Calculated properties

- Σ7 (321) symmetric tilt boundary about [-111] in CsCl-type RuAl with cobalt in place of ruthenium, GB solute coverage = 1.0 atoms nm⁻²: PBEsol (remark: not checked against measurements) segregation energy from the same sort of site in bulk RuAl (negative if bound) at the most stable site -0.36 eV